Computed values

Crystal & Space group & Case & experimental value & Functional & Remark & Result \\
\hline
GeB$_2$Se$_5$ & P-1 & - & - & r2SCAN+rVV10 & - & calculated least direct gap 1.99 eV \\
NaHgAs & F-43m & - & - & r2SCAN+rVV10 & - & volume 23.2 Å³ per atom \\
Mn3Al2Si3O12 & Ia-3d & - & - & the RPA on the spins' coupling (on r2SCAN+U's orbitals) & too small to rank the orders & lead of parallel spins by the RPA -3 meV per magnetic atom \\
Sc2MoO6 & P21/c & - & - & r²SCAN & - & energy of formation -3.09 eV per atom \\
LaYNi$_2$Te$_5$ & P1 & - & - & r2SCAN+rVV10 & - & density 6.04 g/cm³; energy above competing phases 109 meV/atom; cohesive energy 4.41 eV/atom; states at Fermi level 0.20 per eV per atom \\
LaNdMn$_2$As$_2$Te$_2$ & P2$_1$/m & (001)-oriented surface & - & r2SCAN+rVV10 & - & surface energy 0.46 J/m² \\
Ni$_2$B & I4/mcm & - & - & r²SCAN & - & energy given off on taking up solid S 0.68 eV per S atom; mass that the first step takes up as S 75.0 % \\
NbAuSn2 & P4/mbm & - & - & the learned potential PET-MAD, at its own relaxed structure and not DFT's & - & volume in a learned potential, at its own relaxed structure 20.29 Å³ per atom; formation energy in a learned potential, at its own relaxed structures 0.057 eV per atom; energy above rivals in a learned potential, at its own relaxed structures 202 meV per atom \\
CoAuO$_2$ & P6$_3$/mmc & - & - & r²SCAN & - & shear modulus 75 GPa; Young's modulus 200 GPa \\
La$_2$ZnNiS$_6$ & Pc & - & - & r2SCAN+rVV10 & - & density 4.63 g/cm³; energy above competing phases 104 meV/atom; cohesive energy 4.86 eV/atom; states at Fermi level 0.15 per eV per atom \\
GdIn3O6 & P21/c & - & - & PET-OMat, harmonic, on a structure that the potential relaxed and DFT didn't & - & lowest optical phonon at Γ (negative if imaginary) by a learned potential 55 cm⁻¹; highest phonon at Γ without the LO shift by a learned potential 610 cm⁻¹; lowest phonon among the waves that double the cell (negative if imaginary) by a learned potential 37 cm⁻¹; most imaginary phonon (negative, or 0 if there is none) by a learned potential 0 cm⁻¹; top of the phonon spectrum by a learned potential 611 cm⁻¹; mean phonon frequency by a learned potential 291 cm⁻¹ \\
2H-VSe$_2$ & P6$_3$/mmc & - & - & r2SCAN+rVV10 & - & density 5.61 g/cm³; cohesive energy 4.30 eV/atom \\
BaGdO & P2$_1$/c & - & - & r²SCAN & - & density 4.86 g/cm³; cohesive energy 4.99 eV/atom; states at Fermi level 0.23 per eV per atom \\
rhombohedral SbSiTe3 & R-3, rhombohedral & - & - & SCAN & - & energy of formation -0.11 eV per atom \\
Mn3CdN & Pm-3m & - & - & LDA & - & magnetisation with spins free to turn 0.00 T; lead of the lowest order, collinear or not, over parallel spins 82 meV per magnetic atom \\
As$_2$Se$_3$ & C2/m & (001)-oriented surface & - & r2SCAN+D4 & - & ionization potential 5.33 eV \\
HfFeCo$_2$ & P4/mmm & - & - & r²SCAN & - & energy of formation -0.16 eV per atom \\
Cr$_2$S$_3$ & R-3c & - & Cr2S3 (β, R-3): ordered moment = 1.82 μB (for Cr, 4.2 K, Cr III site) & r²SCAN & - & largest atomic moment 2.79 μB; magnetisation 0.82 T; lead of parallel spins over the best other order 24.4 meV per magnetic atom \\
Ca2ZrO4 & Pbam & - & - & r²SCAN & - & bulk modulus 134 GPa \\
Co$_4$ZnGa$_3$ & Im-3m & - & - & r²SCAN & - & bulk modulus 161 GPa \\
BaSrFeWO$_6$ & Cm & - & - & r2SCAN+U & - & mass that the first step gives off as O2 1.8 % \\
Li$_2$Mn$_2$GeO$_5$ & P2$_1$ & (001)-oriented surface & - & r²SCAN & - & surface energy 0.95 J/m² \\
Pd$_2$HfO$_5$ & P2/m & - & - & r²SCAN & - & density 8.30 g/cm³; energy above competing phases 100 meV/atom \\
Y$_4$Zn$_3$In & R-3m & - & - & r²SCAN & - & energy of formation -0.45 eV per atom \\